First-principles data

hexagonal ZrNbGaC in P6$_{3}$mc by GGA-PBEsol -> density of states within about 0.2 eV of the Fermi energy 0.295 states/eV per atom
CaCu4P2 in R-3m, -0.5% biaxial strain in the (0001) plane by HISS -> density of states within about 0.2 eV of the Fermi energy 0.087 states/eV per atom, strain-induced change in total energy 0.580 meV per atom, mean in-plane stress σ$_{∥}$ (positive = tensile) -1.224 GPa
cubic perovskite BaMoO3 in Pm-3m, +0.5% uniaxial strain along [001] by GGA-PBEsol -> density of states within about 0.2 eV of the Fermi energy 0.367 states/eV per atom, strain-induced change in total energy 0.147 meV per atom, axial stress under uniaxial loading (tensile positive) 0.928 GPa
tetragonal Fe$_{2}$CuAl$_{3}$ in P4/mmm, uniaxial strain ∥ [110]: +1.5%, transverse dimensions constant by GGA-PBEsol -> density of states within about 0.2 eV of the Fermi energy 0.790 states/eV per atom, spin polarisation near the Fermi level -28.23 %, highest spin moment of any atom 0.187 μB, strain-induced change in total energy 2.700 meV per atom, axial stress under uniaxial loading (tensile positive) 4.785 GPa
cubic HfNbCr$_{4}$ in F$\bar{4}$3m by v2-sregTM -> density of states within about 0.2 eV of the Fermi energy 0.607 states/eV per atom
W2TiSiC4 in P3m1, +2% biaxial strain in the (0001) plane, other dimensions held by GGA-PBEsol -> density of states within about 0.2 eV of the Fermi energy 0.476 states/eV per atom, strain-induced change in total energy 13.71 meV per atom, mean in-plane stress σ$_{∥}$ (positive = tensile) 8.690 GPa
orthorhombic Y$_{2}$PtZn in Amm2 by GGA-PBEsol -> density of states within about 0.2 eV of the Fermi energy 0.794 states/eV per atom, average Fermi velocity 3.164 10⁵ m/s, VRH shear modulus G 24.76 GPa, VRH-averaged elastic modulus E 67.80 GPa, direction-averaged ω$_{p}$ 3.576 eV, ρ × λ (directional average) 15.82 10⁻¹⁶ Ω m²
rutile-type IrO$_{2}$, -1.5% strain applied along the [001] axis by HSE -> density of states within about 0.2 eV of the Fermi energy 0.383 states/eV per atom
orthorhombic La$_{2}$NiSn$_{3}$ in Pmm2, constrained to the La$_{2}$NiGe$_{3}$ lattice by HSEsol -> density of states within about 0.2 eV of the Fermi energy 0.299 states/eV per atom
CdSn3Se4 in P4/mmm, +4.5% shear strain between [100] and [001] by DFT-LDA -> density of states within about 0.2 eV of the Fermi energy 0.120 states/eV per atom
cubic LaNi$_{2}$ in Fd$\bar{3}$m, constrained to the LaRh$_{2}$ lattice by rVV10 -> density of states within about 0.2 eV of the Fermi energy 0.613 states/eV per atom, highest spin moment of any atom 0.000 μB
ZrMoSe3Te in P3m1, at 2 GPa by BEEF-vdW -> density of states within about 0.2 eV of the Fermi energy 0.472 states/eV per atom
hexagonal TaMoPt$_{6}$ in P$\bar{6}$m2 by AM05 -> density of states within about 0.2 eV of the Fermi energy 0.545 states/eV per atom
orthorhombic InAl$_{5}$ in Pmmm, constrained to the AgAl$_{5}$ lattice by r²SCAN -> density of states within about 0.2 eV of the Fermi energy 0.356 states/eV per atom
tetragonal Ti$_{2}$Ag in I4/mmm, -1% strain applied along the [100] axis by GGA-PBEsol -> density of states within about 0.2 eV of the Fermi energy 0.771 states/eV per atom, average Fermi velocity 3.133 10⁵ m/s, strain-induced change in total energy 0.610 meV per atom, axial stress under uniaxial loading (tensile positive) -0.941 GPa
W5Al in P4/mmm by GGA-PBEsol -> density of states within about 0.2 eV of the Fermi energy 0.941 states/eV per atom, VRH shear modulus G 91.77 GPa, VRH-averaged elastic modulus E 246.8 GPa, c$_{11}$ 404.5 GPa, c$_{12}$ 183.3 GPa, c$_{13}$ 224.7 GPa
tetragonal Er$_{2}$BiS$_{2}$ in I4/mmm by r²SCAN -> density of states within about 0.2 eV of the Fermi energy 1.922 states/eV per atom, spin polarisation near the Fermi level -96.21 %, highest spin moment of any atom 2.856 μB
tetragonal TaW$_{2}$Nb$_{2}$ in I4/mmm by GGA-PBEsol -> density of states within about 0.2 eV of the Fermi energy 0.816 states/eV per atom, VRH shear modulus G 66.64 GPa, VRH-averaged elastic modulus E 182.8 GPa, c$_{11}$ 368.9 GPa, c$_{12}$ 171.3 GPa, c$_{13}$ 173.7 GPa
tetragonal BaCu$_{2}$As$_{2}$ in P4/nmm, under +1.2% shear between [001] and [100] by r2SCAN+SOC -> density of states within about 0.2 eV of the Fermi energy 0.390 states/eV per atom, strain-induced change in total energy 0.543 meV per atom, shear stress 0.719 GPa
SnSi3C2Ge2 in Pmm2 by optB88-vdW -> density of states within about 0.2 eV of the Fermi energy 0.302 states/eV per atom
B11 TiAg in P4/nmm, +1.6% uniaxial strain along [110] by HISS -> density of states within about 0.2 eV of the Fermi energy 0.292 states/eV per atom, average Fermi velocity 4.478 10⁵ m/s, strain-induced change in total energy 0.792 meV per atom, axial stress under uniaxial loading (tensile positive) 1.050 GPa
orthorhombic TaW$_{3}$Mo$_{4}$ in Pmmm, constrained to the TaNb$_{3}$Mo$_{4}$ lattice by GGA-PBEsol -> density of states within about 0.2 eV of the Fermi energy 0.536 states/eV per atom
cubic Mg$_{2}$Y in Fd$\bar{3}$m by PBEsol+SOC (remark: doubtful) -> density of states within about 0.2 eV of the Fermi energy 1.111 states/eV per atom
Rh2Cu3 in I4/mmm by GGA-PBEsol -> density of states within about 0.2 eV of the Fermi energy 1.269 states/eV per atom, spin polarisation near the Fermi level -12.65 %, VRH shear modulus G 64.64 GPa, VRH-averaged elastic modulus E 175.7 GPa, c$_{11}$ 285.8 GPa, c$_{12}$ 163.5 GPa